Simulation summary

| Crystal | Symmetry | System | Functional | Remark | Result | lab value |
|---|---|---|---|---|---|---|
| Fe6NiPt5 | Immm, No. 71 | - | PET-OMat-S (machine-learned potential) | - | bulk modulus 182 GPa | - |
| CoGeTe | Pbca, No. 61 | - | HSE | - | V/N 17.5 Å³/atom | - |
| Pb4SSeTe2(010) surface | C2/m, No. 12 | slab thickness = 4.4 Å | HSE | - | E_vac − E_CBM 3.15 eV | - |
| Ir2NiSc3Sn3 | P31m, No. 157 | - | AM05 | - | N(E) within ~0.4 eV of EF 0.369 states/eV per atom | - |
| AuPt2Sn4(0001) surface | R-3m, No. 166 | slab thickness = 9.2 Å | r²SCAN | - | surface energy σ 0.85 J m-2 | - |
| Hf2NbPd9 | P4/mmm | Ti substituting for Hf, 1 in 4 | r²SCAN | - | N(E) within ~0.4 eV of EF 0.529 states/eV per atom; spin polarization around the Fermi energy 49.75 %; total magnetization of the cell 2.627 μB; largest single-site spin moment (m_max) 0.854 μB | - |
| β-MoGe2 | I4/mmm | Al substituting for Ge, 1 in 18 | r²SCAN | - | ΔE_sub -0.60 eV | - |
| Cs3Cu2P2Rb | Pm, No. 6 | - | r²SCAN+D4 | - | calculated largest gap near EF 0.923 eV; calculated energy separation between the highest filled and lowest empty states 0.923 eV | - |
| Mo5NbW6(001) surface | Immm, No. 71 | slab thickness = 20.1 Å | HSE | - | electron work function 4.73 eV | - |
| CoCu2Al4 | C2/m | (100) surface, 12.5 Å film | HISS | - | electron work function 4.18 eV | - |
| Co2Ni3Pt(010) surface | Amm2, No. 38 | slab thickness = 7.7 Å | GGA-PBEsol | - | net magnetic moment μ 1.00 μB per atom | - |
| HfPtZn | Cmcm, No. 63 | - | PET-MAD-S 1.6 (machine-learned potential) | - | V/N 17.1 Å³/atom | - |
| chalcopyrite P2SnZn | - | tin-site zirconium (ZrSn), substitution level 1/8 | HSE | - | calculated largest gap near EF 1.702 eV; calculated energy separation between the highest filled and lowest empty states 1.702 eV | undoped P2SnZn (chalcopyrite, I-42d): band gap 1.45 eV |
| Au2CaSn2Sr(11-20) surface | P-3m1, No. 164 | slab thickness = 7.2 Å | GGA-PBEsol | - | surface energy σ 0.95 J m-2 | - |
| NiPd2Te4(110) surface | C2/m, No. 12 | slab thickness = 7.6 Å | PBEsol+DMFT | - | calculated band-gap energy 0.00 eV | - |
| MoS7SeW3 | Pm, No. 6 | neutral tungsten self-interstitial (W_{i}), 24 atoms/cell | GGA-PBEsol | doubtful | total magnetization of the cell 0.000 μB; largest single-site spin moment (m_max) 0.000 μB | - |